amorphous InGaZnO$_{4}$ generated with a cooling rate of 3 K/ps, O atom (of a hydroxyl; neighbours Ga at 1.96 Å (which has 5 O), In at 2.40 Å (6 O), In at 2.53 Å (4 O), In at 2.57 Å (6 O); H at 1.026 Å; 1.03 Å from the defect) at interstitial H (charge -1; as a hydroxyl; nearest metals In at 2.3 Å, Ga at 2.5 Å, In at 2.5 Å, Ga at 2.8 Å and Zn at 3.0 Å) by r²SCAN ΔSCF (remark: a learned potential made the glass; metals trap two of the electrons, and in HSE06 such forms are almost never as stable as charge +1; without the cell's charged background, about 0.2 eV higher per unit of positive charge) → core-level O 1s binding-energy shift (relative to its element's mean in the defect-free film) 0.72 eV
TiN(001)/m-HfO$_{2}$(010)/TiN(001) (+3.7 O/nm²), O atom (bonded to 1 H at 0.97 Å, 1 Ti at 2.05 Å and 1 Hf at 2.06 Å; bonded to the added H; 2.0 Å into the monoclinic HfO2(010) from the electrode's outer plane) at interstitial H (2.2 Å into the monoclinic HfO2(010) from the electrode's outer plane) in a stack by LAK ΔSCF on r²SCAN geometries (remark: atoms' shifts narrowly missed their lab check; one small model of the interface) → core-level O 1s binding-energy shift (relative to the same atom without the defect) 2.15 eV
SiO$_{2}$/Si(001) stack (structure 3), O atom (bonded to 2 Si at 1.62 to 1.64 Å with an angle of 132°; 5.3 Å from the defect's centre; 1.6 Å into the amorphous SiO2 from the interface) at a regular Si-Si bond with added F (charge 0; spin moment 1 μB; 0.5 Å into the Si from the interface) in a stack by HSE06 ΔSCF (remark: atoms' shifts narrowly missed their lab check; one small model of the interface; the mean of any spin-split line; the passivant doesn't stay bonded at the defect; the named bond stays whole, and another breaks) → core-level O 1s binding-energy shift (relative to the mean line inside the amorphous SiO2 without the defect) -0.86 eV
monoclinic HfO2(001) on amorphous SiO2, O atom (bonded to 2 Si at 1.62 to 1.64 Å with an angle of 135°; 5.5 Å from the defect's centre; 3.7 Å into the amorphous SiO2 from the interface) at an O vacancy (charge -1; spin moment 1 μB; 0.5 Å into the monoclinic HfO2 from the interface) in a stack by r²SCAN ΔSCF on HSE06 geometries (remark: atoms' shifts narrowly missed their lab check; one small model of the interface; the mean of any spin-split line) → core-level O 1s binding-energy shift (relative to the same atom without the defect) -0.56 eV
amorphous phase of In-Ga-Zn-O with 1:2:1 cation stoichiometry, O atom (of a hydroxyl; neighbours Ga at 1.87 Å (which has 4 O), Zn at 1.98 Å (4 O); H at 0.987 Å; 0.99 Å from the defect) at interstitial H (charge +1; as a hydroxyl; nearest metals Zn at 2.4 Å, Ga at 2.4 Å, In at 2.4 Å, Ga at 2.8 Å and In at 2.8 Å) by r²SCAN ΔSCF (remark: a learned potential made the glass; without the cell's charged background, about 0.2 eV higher per unit of positive charge) → core-level O 1s binding-energy shift (relative to its element's mean in the defect-free film) 1.41 eV
bare (111)-oriented iridium surface, O atom (in MoO2; bonded to Mo) of the adsorbed product of the step MoO2Cl* → MoO2* + Cl* (earlier: MoO2Cl2 dissociates at its bond to Cl), θ = 0.98 nm⁻² by r²SCAN ΔSCF on r²SCAN+rVV10 geometries (remark: not checked against measurements; the product may have lower forms) → core-level O 1s binding-energy shift (relative to O bonded to Mo in gaseous MoO2Cl2, after adding the adsorbate-free surface's work function) -3.81 eV, initial-state part of the O 1s shift (relative to O bonded to Mo in gaseous MoO2Cl2, after adding the adsorbate-free surface's work function) -1.01 eV, final-state (screening) part of the O 1s shift (relative to O bonded to Mo in gaseous MoO2Cl2, after adding the adsorbate-free surface's work function) -2.80 eV
amorphous phase of In-Ga-Zn-O with 1:1:4 cation stoichiometry, O atom (of a hydroxyl; neighbours Zn at 2.20 Å (which has 6 O), In at 2.22 Å (5 O), Zn at 2.30 Å (4 O), In at 2.53 Å (5 O); H at 0.984 Å; 0.98 Å from the defect) at interstitial H (charge -1; as a hydroxyl; nearest metals Zn at 2.2 Å, Zn at 2.7 Å, In at 2.7 Å, Zn at 2.7 Å and Zn at 2.8 Å) by HSE06 ΔSCF on r²SCAN geometries (remark: a learned potential made the glass; it may ionize in a larger cell; metals trap two of the electrons, and in HSE06 such forms are almost never as stable as charge +1; without the cell's charged background, about 0.2 eV higher per unit of positive charge) → core-level O 1s binding-energy shift (relative to its element's mean in the defect-free film) 0.62 eV
monoclinic HfO2 [P21/c], Si on Hf's site next to interstitial H, charge +1, atom: O with 1 H at 0.99 Å, 3 Hf at 2.18 to 2.31 Å and 1 O at 2.69 Å, 1.0 Å from the defect by r²SCAN ΔSCF (remark: such values missed their lab check) → core-level O 1s binding-energy shift (relative to the same site in the perfect crystal) 1.52 eV, core-level O 1s binding-energy shift (relative to the mean over O's sites in the perfect crystal) 1.76 eV, initial-state part of the O 1s shift (relative to the same site in the perfect crystal) 0.91 eV, final-state (screening) part of the O 1s shift (relative to the same site in the perfect crystal) 0.61 eV
amorphous phase of In-Ga-Zn-O with 3:1:1 cation stoichiometry, O atom (neighbours Ga at 1.90 Å (which has 4 O), In at 2.22 Å (6 O), In at 2.32 Å (6 O)), pristine structure from quench run 4 by LAK ΔSCF on r²SCAN geometries (remark: not checked against measurements; a learned potential made the glass) → core-level O 1s binding-energy shift (relative to its element's mean in the defect-free film) -0.44 eV
hydroxylated α-cristobalite SiO$_{2}$(101) (single silanols, 4.9 OH/nm²), O atom (in Cl2HMoOS; bonded to Mo) of the adsorbed product of the step O-MoOCl3* + H2S → O-MoOCl2(SH)* + HCl (earlier: MoOCl4 binds at O-H and loses Cl as HCl), θ = 0.61 nm⁻² by PBEsol ΔSCF on r²SCAN+rVV10 geometries (remark: not checked against measurements; the product may have lower forms) → core-level O 1s binding-energy shift (relative to O bonded to Mo in gaseous MoOCl4) -1.23 eV
bare MgO(100) surface, O atom (bonded to H and C, and to Mg of the surface; donating an H bond to O) of intact adsorbed acetylacetone (enol), θ = 0.71 nm⁻² by PBEsol ΔSCF on r²SCAN+rVV10 geometries (remark: not checked against measurements; at best metastable, as a reacted form is lower; less sure, as electrons probably drifted into a level that the hole pulls down) → core-level O 1s binding-energy shift (relative to O bonded to H and C in gaseous Hacac) -0.16 eV
beta-gallium oxide [C2/m], gallium-nitrogen pair (Ga$_{\mathrm{i}}$–N$_{\mathrm{O}}$), charge +2, on the Ga site with 4 O at 1.84 to 1.87 Å and the O site with 3 Ga at 1.84 to 1.94 Å, atom: O with 4 Ga at 1.89 to 2.07 Å, 2.0 Å from the defect by r²SCAN ΔSCF (remark: such values missed their lab check) → core-level O 1s binding-energy shift (relative to the same site in the perfect crystal) 1.24 eV, core-level O 1s binding-energy shift (relative to the mean over O's sites in the perfect crystal) 1.02 eV, initial-state part of the O 1s shift (relative to the same site in the perfect crystal) 1.40 eV, final-state (screening) part of the O 1s shift (relative to the same site in the perfect crystal) -0.16 eV
amorphous HfO2 on monolayer WS2, O atom (bonded to 4 Hf at 2.11 to 2.43 Å; 3.1 Å into the amorphous HfO2 from the interface) in a stack by HSE06 ΔSCF on HSE06+D3(BJ) geometries (remark: atoms' shifts narrowly missed their lab check; one small model of the interface) → core-level O 1s binding-energy shift (relative to the mean line inside the amorphous HfO2) 0.04 eV
amorphous phase of In-Ga-Zn-O with 1:1:2 cation stoichiometry, O atom (of a hydroxyl; neighbours Zn at 2.10 Å (which has 4 O), In at 2.18 Å (6 O), In at 2.35 Å (5 O); H at 0.996 Å; 1.0 Å from the defect) at interstitial H (charge +1; as a hydroxyl; nearest metals Zn at 2.2 Å, Zn at 2.5 Å, In at 2.6 Å, In at 2.8 Å and In at 2.8 Å) by LAK ΔSCF on r²SCAN geometries (remark: a learned potential made the glass; without the cell's charged background, about 0.2 eV higher per unit of positive charge) → core-level O 1s binding-energy shift (relative to its element's mean in the defect-free film) 1.39 eV
H-terminated Si(100)-(2×1) (one H per dimer atom), O atom (in C2HF3O2; bonded to H and C) of reacted CF3COOH (inserted into a surface Si-Si bond), θ = 0.85 nm⁻² by HSE06 ΔSCF on r²SCAN+rVV10 geometries (remark: not checked against measurements; other products may be lower) → core-level O 1s binding-energy shift (relative to O bonded to H and C in gaseous CF3COOH) -3.40 eV
alpha-alumina, carbon-on-oxygen substitution (C$_{\mathrm{O}}$), charge -2, atom: O with 3 Al at 1.77 to 1.85 Å, 2.1 Å from the defect by HSE06 ΔSCF on r²SCAN geometries (remark: such values missed their lab check) → core-level O 1s binding-energy shift (relative to the perfect crystal) -1.75 eV
a-HfO$_{2}$ on a-InGaZn$_{4}$O$_{7}$, O atom (bonded to 2 Zn at 1.95 to 2.10 Å, 1 In at 2.12 Å and 1 Hf at 2.29 Å; 0.9 Å into the amorphous InGaZn4O7 from the interface) in a stack by PBEsol ΔSCF on HSE06 geometries (remark: atoms' shifts narrowly missed their lab check; one small model of the interface) → core-level O 1s binding-energy shift (relative to the mean line inside the amorphous InGaZn4O7) 0.12 eV, initial-state part of the O 1s shift (relative to the mean line inside the amorphous InGaZn4O7) 0.06 eV, final-state (screening) part of the O 1s shift (relative to the mean line inside the amorphous InGaZn4O7) 0.06 eV
amorphous ZrO2 on amorphous Al2O3, O atom (bonded to 4 Al at 1.80 to 2.04 Å; 4.4 Å from the defect's centre; 4.1 Å into the amorphous Al2O3 from the interface) at an O vacancy (charge +2; 3.1 Å into the amorphous Al2O3 from the interface) in a stack by PBEsol ΔSCF on HSE06 geometries (remark: atoms' shifts narrowly missed their lab check; one small model of the interface; includes a wider rearrangement of the stack; atoms move off their sites; the defect has rebonded away from its first site; not converged with the cell's size) → core-level O 1s binding-energy shift (relative to the same atom without the defect) 1.04 eV, initial-state part of the O 1s shift (relative to the same atom without the defect) 1.22 eV
wurtzite beryllium oxide [P6$_{3}$mc], vacancy-vacancy pair (V$_{\mathrm{O}}$–V$_{\mathrm{Be}}$), charge 0, atom: O with 3 Be at 1.54 to 1.56 Å, 1.8 Å from the defect by PBEsol ΔSCF on r²SCAN geometries (remark: such values missed their lab check) → core-level O 1s binding-energy shift (relative to the perfect crystal) -1.70 eV
amorphous InZnO_x (In/Zn = 1/5), hydroxyl's O at interstitial H (charge -1; with two electrons trapped on metals) by LAK ΔSCF on r²SCAN geometries (remark: a learned potential made the glass; without the cell's charged background, about 0.2 eV higher per unit of positive charge; most sites may ionize in a larger cell; some sites include a lasting rearrangement of the glass; most sites are probably less stable than at charge +1) → core-level O 1s binding-energy shift (relative to its element's mean in the defect-free film, mean over 8 sites) 1.12 eV, core-level O 1s binding-energy shift (relative to its element's mean in the defect-free film, lowest of 8 sites) 0.23 eV, core-level O 1s binding-energy shift (relative to its element's mean in the defect-free film, highest of 8 sites) 1.55 eV, core-level O 1s binding-energy shift (relative to its element's mean in the defect-free film, mean over the 3 sites where it's bonded to 1 In and 2 Zn) 1.32 eV, core-level O 1s binding-energy shift (relative to its element's mean in the defect-free film, mean over the 3 sites where it's bonded to 3 Zn) 1.09 eV
bare W(110), O atom (bonded to C, and to 2 W of the surface) of intact adsorbed MeCHO, coverage 0.88 per nm² by RPBE ΔSCF on r²SCAN+rVV10 geometries (remark: not checked against measurements) → core-level O 1s binding-energy shift (relative to O bonded to C in gaseous MeCHO, after adding the adsorbate-free surface's work function) -2.24 eV
amorphous phase of In-Ga-Zn-O with 5:1:6 cation stoichiometry, O atom (neighbours Zn at 1.92 Å (which has 4 O), In at 2.15 Å (5 O), In at 2.25 Å (6 O), In at 2.33 Å (6 O)), pristine structure from quench run 4 by LAK ΔSCF on r²SCAN geometries (remark: not checked against measurements; a learned potential made the glass) → core-level O 1s binding-energy shift (relative to its element's mean in the defect-free film) 0.13 eV
bare NiAl(110) surface, O atom (bonded to H and C, and to Al of the surface) of intact adsorbed CF3COOH, θ = 1.08 nm⁻² by r²SCAN ΔSCF on r²SCAN+rVV10 geometries (remark: not checked against measurements) → core-level O 1s binding-energy shift (relative to O bonded to H and C in gaseous CF3COOH, after adding the adsorbate-free surface's work function) -3.60 eV, initial-state part of the O 1s shift (relative to O bonded to H and C in gaseous CF3COOH, after adding the adsorbate-free surface's work function) -0.26 eV, final-state (screening) part of the O 1s shift (relative to O bonded to H and C in gaseous CF3COOH, after adding the adsorbate-free surface's work function) -3.34 eV
NH$_{2}$/NH-terminated a-Si$_{3}$N$_{4}$ (4.3 NH$_{2}$ nm⁻², 4.3 NH nm⁻²), O atom (in C6MoO6; bonded to C; 2.2 Å above the adsorbate-free surface's top heavy atom; one of 4 alike) of reacted Mo(CO)6 (turned into C6H2MoNO6 (with NH2 from the slab, on Si)), θ = 0.86 nm⁻² by PBEsol ΔSCF on r²SCAN+rVV10 geometries (remark: not checked against measurements; one small patch, and a learned potential made the glass; the surface is metastable, as it has a lower form; other products may be lower) → core-level O 1s binding-energy shift (relative to O bonded to C in gaseous hexacarbonylmolybdenum) -2.55 eV
amorphous GaZnO_x (Ga/Zn = 2/1), O atom (of those within 4 Å) whose 1s level changes most at an O vacancy (charge 0) by r²SCAN ΔSCF (remark: not checked against measurements; a learned potential made the glass; some sites include a lasting rearrangement of the glass) → core-level O 1s binding-energy shift (relative to its element's mean in the defect-free film, mean over 6 sites) -0.48 eV, core-level O 1s binding-energy shift (relative to its element's mean in the defect-free film, lowest of 6 sites) -1.33 eV, core-level O 1s binding-energy shift (relative to its element's mean in the defect-free film, highest of 6 sites) 0.27 eV, scatter (1σ) of the core-level O 1s binding-energy shift (over 6 sites) 0.65 eV
ZnO (zinc oxide), germanium-on-zinc substitution (Ge$_{\mathrm{Zn}}$), charge +2, atom: O with 1 Ge at 1.79 Å and 3 Zn at 2.11 to 2.13 Å, 1.8 Å from the defect by HSE06 ΔSCF on r²SCAN geometries (remark: such values missed their lab check) → core-level O 1s binding-energy shift (relative to the perfect crystal) 2.19 eV
film of SiO$_{2}$ on (001) Si$_{0.75}$Ge$_{0.25}$ fully strained to Si, O atom (bonded to 2 Si at 1.64 to 1.65 Å with an angle of 152°; 1.5 Å from the defect's centre; 1.0 Å into the amorphous SiO2 from the interface) at a Ge vacancy (charge 0; 0.5 Å into the Si0.75Ge0.25 from the interface) in a stack by HSE06 ΔSCF (remark: atoms' shifts narrowly missed their lab check; one small model of the interface; the alloy is an ordered stand-in; atoms move off their sites) → core-level O 1s binding-energy shift (relative to the mean line inside the amorphous SiO2 without the defect) -0.56 eV
bare Ru(0001), O atom (in C9H10O3Ru; bonded to C) of reacted tricarbonyl(2,3-dimethylbutadiene)ruthenium (split into C8H10O2Ru (on Ru) and CO (on Ru)), coverage 0.99 per nm² by r²SCAN ΔSCF on r²SCAN+rVV10 geometries (remark: not checked against measurements; other products may be lower; a charge-transfer final state, so the main line may lie higher) → core-level O 1s binding-energy shift (relative to O bonded to C in gaseous Ru(dmbd)(CO)3, after adding the adsorbate-free surface's work function) -1.73 eV, final-state (screening) part of the O 1s shift (relative to O bonded to C in gaseous Ru(dmbd)(CO)3, after adding the adsorbate-free surface's work function) -2.23 eV
a-Al$_{2}$O$_{3}$ on a-SiO$_{2}$, O atom (bonded to 1 Si at 1.60 Å and 1 Al at 1.71 Å with an angle of 119°; 3.6 Å from the defect's centre; 1.1 Å into the amorphous SiO2 from the interface) at interstitial H (charge -1; 1.5 Å into the amorphous Al2O3 from the interface) in a stack by PBEsol ΔSCF on HSE06 geometries (remark: atoms' shifts narrowly missed their lab check; one small model of the interface) → core-level O 1s binding-energy shift (relative to the same atom without the defect) -0.58 eV, initial-state part of the O 1s shift (relative to the same atom without the defect) -0.57 eV, final-state (screening) part of the O 1s shift (relative to the same atom without the defect) -0.01 eV
hexagonal lanthanum oxide, nitrogen-on-oxygen substitution (N$_{\mathrm{O}}$), charge -1, on the O site with 4 La at 2.37 to 2.45 Å, atom: O with 6 La at 2.65 to 2.81 Å and 1 N at 3.24 Å, 3.2 Å from the defect by r²SCAN ΔSCF (remark: such values missed their lab check) → core-level O 1s binding-energy shift (relative to the same site in the perfect crystal) -0.13 eV, core-level O 1s binding-energy shift (relative to the mean over O's sites in the perfect crystal) -0.39 eV, initial-state part of the O 1s shift (relative to the same site in the perfect crystal) -0.13 eV, final-state (screening) part of the O 1s shift (relative to the same site in the perfect crystal) 0.00 eV
SiO2 on the polar faces of Al0.25Ga0.75N, O atom (bonded to 2 Si at 1.61 to 1.62 Å with an angle of 130°; 6.2 Å into the amorphous SiO2 from the interface at the N face (000-1) of Al0.25Ga0.75N) in a stack by HSE06 ΔSCF (remark: atoms' shifts narrowly missed their lab check; one small model of the interface) → core-level O 1s binding-energy shift (relative to the mean line inside the amorphous SiO2) -0.02 eV
amorphous phase of In-Ga-Zn-O with 1:3:6 cation stoichiometry, O atom (neighbours Ga at 1.86 Å (which has 4 O), Ga at 1.98 Å (4 O), Zn at 2.06 Å (4 O), Zn at 2.08 Å (4 O); 3.01 Å from the defect) at an O vacancy (charge 0; the missing O was bonded to 2 Ga and 1 Zn; nearest metals Ga at 1.3 Å, Ga at 1.7 Å, Zn at 2.3 Å, Ga at 3.1 Å and Zn at 3.1 Å) by r²SCAN ΔSCF (remark: not checked against measurements; a learned potential made the glass) → core-level O 1s binding-energy shift (relative to its element's mean in the defect-free film) 1.26 eV